Simulation summary

the reaction Nb(N(CH3)2)5* → Nb(CH3NCH2)(N(CH3)2)4* + H* on Si-terminated NbSi2(10-12) was studied in r²SCAN+rVV10//rev-vdW-DF2 (remark: the same calculation in rev-vdW-DF2 missed its lab check), where its activation barrier from the adsorbed reactant equals 0.23 eV and its energy of the transition state relative to the gas-phase reactant equals -0.77 eV.
Within PBEsol on r²SCAN+rVV10 geometries, Nb substituting for Ti at the 180° domain wall on (100) in tetragonal PbTiO$_3$ (with a and b clamped to SrTiO3, charge +1, defect at (0.5, 0.5, 0.5) of the non-polar parent's cell, one defect per 145 Å² of wall) (remark: not checked against measurements; uncorrected for its images' field, which can attract the wall) is found to have a binding energy to the wall (positive if they attract) of 0.031 eV and a size of its energy difference between the two domains of 0.001 eV.
Within r²SCAN, N-substituted SiGe (F-43m, 1.56% N occupancy on the Si site, 3.7×10²⁰ cm⁻³) (ordered alloy, periodic array of neutral dopants, at the undoped r2SCAN lattice) (remark: not checked against measurements) is found to have a mean linear lattice strain if the cell were freed of -0.233 %, a linear lattice strain per dopant density of -6.35 Å³ and a computed change in the band gap from the dopants' lattice strain alone of -0.011 eV.
Within r²SCAN, Li diffusing by the vacancy mechanism in cubic nickel monoaluminide (NiAl) (space group Pm-3m, #221) (on Ni's site, paired with a vacancy of Ni) is found to have a magnetic moment of Li (at the transition state) of 0.0 μB, a relaxation volume (at the transition state) of 5.8 Å³, a shortest Li-Al distance (at the transition state) of 2.48 Å and a shortest Li-Ni distance (at the transition state) of 2.84 Å.